Computed values

compound & space group & functional & result \\
\hline
Th$_{2}$ReOs$_{3}$ & #194 & DFT-r2SCAN & theoretical density 17.65 g/cm^3; formation energy ΔE$_{cp}$ relative to the most competing phases 23 meV/atom; cohesive energy (E$_{coh}$) 7.53 eV atom⁻¹; N(E$_{F}$) 0.98 per eV per atom \\
CsFeTi$_{2}$Te$_{2}$ & #123 & DFT-r2SCAN & theoretical density 5.12 g/cm^3; cohesive energy (E$_{coh}$) 3.56 eV atom⁻¹; N(E$_{F}$) 0.60 per eV per atom \\
Ra$_{2}$BaBr$_{6}$ & #139 & r2SCAN+rVV10 & theoretical density 5.02 g/cm^3; formation energy ΔE$_{cp}$ relative to the most competing phases 24 meV/atom; cohesive energy (E$_{coh}$) 4.11 eV atom⁻¹ \\
NaLi2Sb & Fm-3m & DFT-PBE & theoretical density 3.30 g/cm^3; formation energy ΔE$_{cp}$ relative to the most competing phases -8 meV/atom; cohesive energy (E$_{coh}$) 2.33 eV atom⁻¹ \\
C$_{2}$HN$_{3}$Cl$_{4}$ & #11 & r2SCAN+D3 & theoretical density 1.74 g/cm^3 \\
LaCu$_{5}$Si$_{3}$ & #63 & DFT-r2SCAN & theoretical density 6.58 g/cm^3; cohesive energy (E$_{coh}$) 4.51 eV atom⁻¹; N(E$_{F}$) 0.37 per eV per atom \\
YAuTe$_{2}$ & #156 & r2SCAN+rVV10 & theoretical density 7.40 g/cm^3; formation energy ΔE$_{cp}$ relative to the most competing phases 118 meV/atom; cohesive energy (E$_{coh}$) 4.24 eV atom⁻¹ \\
Sr4Zn2Sn3N8 & P-3m1 & r2SCAN+rVV10 & theoretical density 6.62 g/cm^3; formation energy ΔE$_{cp}$ relative to the most competing phases 25 meV/atom; cohesive energy (E$_{coh}$) 4.02 eV atom⁻¹ \\